First-principles data

| compound | case | theory | remark | result |
|---|---|---|---|---|
| clean (10$\bar{1}$0) surface of wurtzite ZnO | S atom (bonded to H and C, and to Zn of the surface) of intact adsorbed EtSH, coverage 0.75 per nm² | r2SCAN ΔSCF on r2SCAN+rVV10 geometries | not checked against measurements; at best metastable, as a reacted form is lower | core-level S 2p3/2 binding-energy shift (relative to S bonded to H and C in gaseous EtSH) 0.39 eV; initial-state part of the S 2p3/2 shift (relative to S bonded to H and C in gaseous EtSH) 1.97 eV; final-state (screening) part of the S 2p3/2 shift (relative to S bonded to H and C in gaseous EtSH) -1.58 eV |
| gaseous ethanethiol (EtSH) | S atom (bonded to H and C), isolated molecule | CCSD(T) with a fixed core hole on r2SCAN+rVV10 geometries | - | core-level S 2p3/2 binding-energy shift (relative to S bonded to 2 H in gaseous H2S) -0.94 eV |
| pristine Co(0001) | S atom (bonded to 3 Co of the surface) of reacted SOCl2 (split into S (on Co), O (on Co) and 2 × Cl (on Co)), coverage 1.19 per nm² | RPBE ΔSCF on r2SCAN+rVV10 geometries | not checked against measurements; other products may be lower | core-level S 2p3/2 binding-energy shift (relative to S bonded to O and 2 Cl in gaseous SOCl2, after adding the adsorbate-free surface's work function) -8.35 eV |
| clean GaAs(110) slab | S atom (bonded to 2 H, and to Ga of the surface) of intact adsorbed H2S, coverage 0.74 per nm² | PBEsol ΔSCF on r2SCAN+rVV10 geometries | not checked against measurements | core-level S 2p3/2 binding-energy shift (relative to S bonded to 2 H in gaseous H2S) -1.79 eV |